Computed values

SevenNet-l3i5 (machine-learned potential) gives InNi<sub>4</sub>Cu (space group No. 187) a Hill shear modulus of 31.37 GPa, a Hill-averaged Young's modulus of 88.03 GPa, a C<sub>11</sub> of 223.5 GPa, a C<sub>12</sub> of 147.1 GPa, a C<sub>13</sub> of 76.25 GPa and a C<sub>33</sub> of 313.2 GPa. SevenNet-l3i5+D3(BJ) (machine-learned potential) gives Zn<sub>2</sub>HgCdSe<sub>4</sub> (space group No. 6) a Hill shear modulus of 15.26 GPa, a Hill-averaged Young's modulus of 41.86 GPa, a ν (Hill average) of 0.372, an aggregate compressional wave velocity V<sub>P</sub> of 3.495 km/s, a polycrystalline shear wave velocity of 1.578 km/s and a θ<sub>D</sub> from elastic constants of 179.4 K. PBEsol predicts that LiNbO3-type NiTiO<sub>3</sub> (remark: not the ground state) has a Hill shear modulus of 77.05 GPa, a Hill-averaged Young's modulus of 205.7 GPa, a C<sub>11</sub> of 320.6 GPa, a C<sub>12</sub> of 156.1 GPa, a C<sub>13</sub> of 155.7 GPa and a C<sub>33</sub> of 293.6 GPa. PBEsol gives Ag<sub>3</sub>K<sub>2</sub>FrSb<sub>2</sub> (space group No. 166) a Hill shear modulus of 12.13 GPa, a Hill-averaged Young's modulus of 30.59 GPa, a C<sub>11</sub> of 36.35 GPa, a C<sub>12</sub> of 13.30 GPa and a C<sub>13</sub> of 14.94 GPa.